Simulation summary

a-HfO2 with each replaced O exchanged for 2 F, 7.5 per nm², starting from the bare surface, recoil ejection of HfF5 from the surface, kick along the outward normal to the group HfF5 as a whole with ligands that it shared with its neighbours, which has 2 Hf-F and 4 F-Hf bonds to the surface and whose Hf lies 1.82 Å below the highest atom, 1.19 nm² cell at 0 K, one trajectory after a recoil of 16.5 eV by r2SCAN molecular dynamics (remark: may be off, as the trajectory didn't conserve energy well; a learned potential made the glass) => kinetic energy of the HfF5 along the normal (at 15.78 fs) 14.34 eV, kinetic energy of the HfF5 along the normal (at 31.91 fs) 11.34 eV, kinetic energy of the HfF5 along the normal (at 50.57 fs) 9.06 eV, kinetic energy of the HfF5 along the normal (at 73.06 fs) 7.56 eV, kinetic energy of the HfF5 along the normal (at 95.57 fs) 6.47 eV, kinetic energy of the HfF5 along the normal (at 118.37 fs) 5.78 eV